DFT results

[rev-vdW-DF2] reaction Ru(C2H5)Cp(CO)2* → RuCp(CO)2* + C2H5* on Ru(10-11): rigid-slab imaginary frequency at the first-order saddle point, given as a positive number = 332 cm⁻¹, E_ZPE(TS) − E_ZPE(IS) = -0.02 eV